Computed values

crystal, space group, method, main peak of electron energy loss by TDDFT [eV]
Zr2Zn, I4/mmm, time-dependent LDA, 15.9
WNi4, "I4/m, tetragonal", time-dependent LDA, 27.3
SrPuCl4, "C2/c, monoclinic", time-dependent LDA, 27.2
PtBe, "Pm-3m, cubic", time-dependent LDA, 24.9
L10 MnIr, "P4/mmm, tetragonal", time-dependent r2SCAN, 29.8
Cr2(CN2)3, "R-3c, rhombohedral", time-dependent r2SCAN, 24.9
CsBCl4, I41/amd, time-dependent LDA, 21.8
LiBS2, "I-42d, tetragonal", time-dependent r2SCAN, 21.0
RaBeCl4, "I41/a, tetragonal", time-dependent LDA, 22.8
body-centered cubic Al, -, time-dependent LDA, 15.4
ScB2C, "R-3m, rhombohedral", time-dependent LDA, 21.9
LiAtCl6, R-3, time-dependent LDA, 20.7